Q: What does one-shot HSE06 on r2SCAN+rVV10 orbitals and geometries give for a slab model of the orthorhombic Pca21 HfO2 (001) surface (free-standing, 6 cation layers) (polar c axis, 1 HF adsorbed on each surface per 26 Å² cell, surfaces labeled by the as-cut polarization) (remark: not checked against measurements)?
A: The energy of the parent bulk crystal relative to the bulk monoclinic (P21/c) phase is 71.9 meV per cation.

Task: estimate the HSE06+rVV10 on r2SCAN+rVV10 geometries result for free-standing monolayer 1H-MoTe2 with one Te vacancy in the upper face (periodically repeated sheet, 62 atoms in the repeat unit).
Answer: highest filled level relative to the vacuum (upper face) -5.35 eV and lowest empty level relative to the vacuum (upper face) -3.97 eV

Task: estimate the r2SCAN+rVV10 on rev-vdW-DF2 geometries result for an ordered monolayer of the phosphonic acid C18H39O3P (R-PO(OH)2 → RPO3H* + ½ H2, R = octadecyl) on unmodified copper (100) (packing density 5.26 molecules/nm², 2 per supercell) (remark: this kind of calculation missed its lab check; such changes were mostly too negative; a proton has passed between the heads, so the equation gives their average form).
Answer: work function change upon coating -0.89 eV

Q: What does HSE06 ΔSCF on r2SCAN+rVV10 geometries give for a Mg atom (bonded to 4 C, and to 2 N and Al of the surface) of intact adsorbed MgCp2 on pristine AlN(10-10) (surface concentration Γ = 1.08 nm⁻²) (remark: not checked against measurements; partly dissociated, with a bond stretched by over 18%)?
A: The core-level Mg 2p3/2 binding-energy shift (relative to Mg bonded to 10 C in gaseous MgCp2) is -0.79 eV.

Q: What does PBEsol + Landauer transport give for the planar defect with a translation vector near [0.61 -0.59 0.55] derived from the (2 3 1) anti-phase boundary of shift 1/2[1 -1 1] in RuAl with the CsCl structure (remark: the same calculation in r2SCAN missed its lab check on pure metals' clean boundaries; it slid to another displacement vector as it relaxed)?
A: The RA is 1.39 fΩ m², the mean electron reflectance is 65.5 % and the area-normalised Landauer conductance, G/A is 0.4725 ×10¹⁵ S/m².

Q: What does ωB97M-V/SMD//B3LYP-D4 give for the Si–N bond-breaking reaction between HF2⁻ and a cluster mimicking silicon nitride (Si(NH2)F2-NH2) under aqueous conditions (3 additional explicit water molecules, 1 M etchant, associative mechanism) (remark: this method missed its lab check)?
A: The G_rel of the 3rd intermediate (adduct, T = 25 °C, zero at isolated reactants) is -54.8 kJ/mol, the G(TS4) − G(separated reactants) for Si-N cleavage at 25 °C is -29.0 kJ/mol and the ΔG of the product complex vs. separated reactants (25 °C) is -105.1 kJ/mol.

Task: estimate the ωB97M-V//r2SCAN+rVV10 result for hydroxylated monoclinic ZrO2(-111) (4.5 bridging OH per nm²) with adsorbed C2H2 (molecular adsorption, coverage 0.75 nm⁻²) (remark: not checked against measurements; a bond of the surface opens).
Answer: adsorbate binding energy E_b (more negative = stronger binding) -0.52 eV

Q: What does HSE06 on r2SCAN+rVV10 geometries give for an isolated slab with 6 metal-atom layers built from bulk non-polar Pbcn Hf0.5Zr0.5O2 in the (100) orientation (indexing basis (a, b, c) = (4.9, 5.7, 5.2) Å, interleaved Hf and Zr planes, ε_∥ = +3% (biaxial), both faces bare) (remark: not checked against measurements; the k-mesh can miss a band edge)?
A: The mean electron affinity χ of the two faces, referenced to the bulk conduction band minimum is 2.92 eV.

Task: estimate the CCSD(T)//ωB97X-D3(BJ) result for the gas-phase ion-pair formation e⁻ + GaH2(NHtBu) → GaH2⁻ + NHtBu⁺ (rearranged) + e⁻ (remark: not checked against measurements).
Answer: 0 K thermochemical limit for the reaction 7.68 eV

Task: estimate the r2SCAN-D4//ωB97X-D3(BJ) result for gaseous La(NH2) (name: amidolanthanum) (remark: not checked against measurements).
Answer: first adiabatic ionization energy 5.19 eV, vertical electron affinity 0.48 eV, EA_ad 0.51 eV and VDE of the anion 0.56 eV

Task: estimate the HSE06 ΔSCF on r2SCAN+rVV10 geometries result for a Si atom (in C4H12NSi; bonded to N and 2 C, and to O of the surface) of the adsorbed product of the step O-H* + SiMe2(NMe2)2 → O-SiMe2(NMe2)* + HNMe2 on hydroxyl-covered (0001) face of alpha-Al2O3 bearing 15.3 bridged OH groups per square nanometre (surface concentration Γ = 0.73 nm⁻²) (remark: its lab check passed, but had no case like this; the product may have lower forms).
Answer: Si 2p3/2 XPS peak position on a binding-energy scale zeroed at the adsorbate-free surface's vacuum level and calibrated with one measured line 105.41 eV

Q: What does RPBE ΔSCF on r2SCAN+rVV10 geometries give for a Cl atom (in Cl4Mo; bonded to Mo, and to 3 Co of the surface) of reacted MoCl5 (split into Cl4Mo (on Co) and Cl (on Co)) on Co(0001) (clean surface) (surface concentration Γ = 1.19 nm⁻²) (remark: its lab check passed, but had no case like this; other products may be lower)?
A: The Fermi-referenced Cl 2p3/2 XPS binding energy calibrated to a single measured peak is 198.98 eV.

Task: estimate the DFT-PBEsol result for beta1-PdZn (remark: not checked against measurements).
Answer: (ρ₀λ)_a, constant mean free path 14.6 ×10⁻¹⁶ Ω m², ρλ along the c axis at constant λ 7.13 ×10⁻¹⁶ Ω m² and direction-averaged ρ₀λ product (constant mean free path approximation) 10.8 ×10⁻¹⁶ Ω m²

Q: What does ωB97M-V//ωB97X-D3(BJ) give for the gas-phase dissociation PdMe2⁺ → PdMe⁺ + CH3 (remark: not checked against measurements)?
A: The dissociation energy at 0 K is 1.67 eV.

Q: What does harmonic transition-state theory on r2SCAN+rVV10//rev-vdW-DF2 give for the reaction Mo(NH3)(CO)3* → Mo(NH2)(CO)3* + H* on Mo/N-terminated β-Mo2N(001) (remark: the same calculation in rev-vdW-DF2 missed its lab check on barriers)?
A: The log10(k_f/s⁻¹) at 200 °C is -0.6, the log10(k_f/s⁻¹) at 300 °C is 1.8, the log10(k_f/s⁻¹) at 400 °C is 3.5 and the common logarithm of the rate constant of the back reaction in s⁻¹ per site, at 300 °C and unit coverages is -1.5.

Task: estimate the DFT (r2SCAN) result for a Zn atom (bonded to 4 O at 1.89 to 2.08 Å) in amorphous InGaZnO4 of low density (4.75 g/cm³) (defect-free, quenched sample 7) (remark: such values missed their lab check; a learned potential made the glass).
Answer: nuclear quadrupole coupling constant C_Q of ⁶⁷Zn 23.9 MHz and EFG asymmetry parameter η 0.70